DFT results

According to rev-vdW-DF2, CF2CO adsorbed on Ir(211) has a shortest bond from adsorbate O to surface Ir of 2.12 Å, a shortest bond from adsorbate C to surface Ir of 2.07 Å, a O-C bond length within the adsorbate of 1.39 Å, a C-C bond length within the adsorbate of 1.50 Å and a C-F bond length within the adsorbate of 1.37 Å.